Calculated properties

tetragonal Bi₄Cu₄O₄S₅ [I4/mmm, tetragonal]; r²SCAN+rVV10; average volume per atom 16.8 Å^3/atom
cubic WFeGe [F4̄3m, cubic]; hybrid DFT (HSE06); calculated direct band gap 1.79 eV; calculated E_g (with SOC) 0.81 eV